Simulation summary

## TiSi3C4 [P3m1, no. 156]
DFT-PBEsol results
electron effective mass m*: 1.03 m_0

## ordered In0.2Al0.8Sb [Cm, no. 8]
hybrid DFT (HSE06) results
volume per atom: 30.4 Å³ per atom

## Au2Al3 [P-3m1], on the lattice of Pt2Al3
r2SCAN-L results
DOS near EF (about ±0.2 eV): 0.233 states/eV per atom

## YGe3 [Cmcm], +2% uniaxial strain along [010], other dimensions held
r2SCAN+D3(BJ)-ATM results
DOS near EF (about ±0.2 eV): 0.281 states/eV per atom
strain energy: 3.800 meV/atom
σ_uniaxial (tensile > 0): 2.911 GPa

## PdTiSi2 [Pmn21, no. 31]
PET-OMat-S (machine-learned potential) results
remark: without LO-TO splitting
highest Γ-point phonon frequency: 372 1/cm

## Ni5Fe [P-6m2, no. 187]
DFT (r2SCAN) results
lowest Γ-point phonon frequency excluding acoustic modes (imaginary reported as negative): 68.59 1/cm

## ordered Cs0.25Rb0.5Li0.25F [Imm2, no. 44]
PET-MAD-S 1.6 (machine-learned potential) results
volume per atom: 20.1 Å³ per atom

## Sc2InAl2N5 [I4mm]
PET-OMAD-S (machine-learned potential) results
bulk modulus B: 203 GPa